DFT results

monoclinic Mg₂La₂Cu₂Si₃Ge (C2); HISS; electronic DOS in a window of about ±0.2 eV centered on the Fermi energy: 0.262 states/eV per atom
tetragonal MgCd₄O₅ (I4/m), +2% biaxial strain in (100), no Poisson relaxation; PBEsol; electronic DOS in a window of about ±0.2 eV centered on the Fermi energy: 0.144 states/eV per atom; average of the two in-plane principal stresses (tension taken as positive): 5.763 GPa
hexagonal Au₂Ga (P6₃/mmc); r2SCAN; electronic DOS in a window of about ±0.2 eV centered on the Fermi energy: 0.314 states/eV per atom; second-order elastic constant C11: 93.72 GPa; second-order elastic constant C12: 102.3 GPa; second-order elastic constant C13: 104.6 GPa; second-order elastic constant C33: 187.4 GPa; second-order elastic constant C44: 56.89 GPa
tetragonal Li₄CuSi (P4/mmm), lattice fixed to that of Au₄CuSi; r2SCAN+SOC; electronic DOS in a window of about ±0.2 eV centered on the Fermi energy: 0.366 states/eV per atom
cubic dicobalt silicide (Fm3̄m); r2SCAN+SOC; electronic DOS in a window of about ±0.2 eV centered on the Fermi energy: 1.250 states/eV per atom; maximum atom-resolved spin moment: 0.428 μ_B; magnitude of the largest atomic orbital magnetic moment: 0.032 μ_B
cubic MgV₃N (Pm3̄m); HSE06; electronic DOS in a window of about ±0.2 eV centered on the Fermi energy: 0.966 states/eV per atom
Bi2Te3-type In2Te3 (R-3m), +2.4% uniaxial strain along [0001]; LDA; electronic DOS in a window of about ±0.2 eV centered on the Fermi energy: 0.405 states/eV per atom; strain-induced change in total energy: 2.097 meV/atom; uniaxial stress σ (positive in tension): 0.878 GPa
W3IrPt2 (P4/mmm); WC (remark: doubtful: the average over energy may be far from the value at the Fermi level itself, and can even change the other way); electronic DOS in a window of about ±0.2 eV centered on the Fermi energy: 0.692 states/eV per atom
Ta5Mo (P4/mmm); PBEsol; electronic DOS in a window of about ±0.2 eV centered on the Fermi energy: 1.100 states/eV per atom
cubic Ga₄Sb₃P (P4̄3m), uniaxial [111] strain of -4.5%, laterally clamped; PBEsol; electronic DOS in a window of about ±0.2 eV centered on the Fermi energy: 0.033 states/eV per atom; strain-induced change in total energy: 19.78 meV/atom; uniaxial stress σ (positive in tension): -5.505 GPa
rhombohedral Ba₂Ni₂In (R3̄m), at p = 1 GPa; HSE06; electronic DOS in a window of about ±0.2 eV centered on the Fermi energy: 0.787 states/eV per atom
orthorhombic B₅N₃Sb₂ (Imm2); r2SCAN; electronic DOS in a window of about ±0.2 eV centered on the Fermi energy: 0.140 states/eV per atom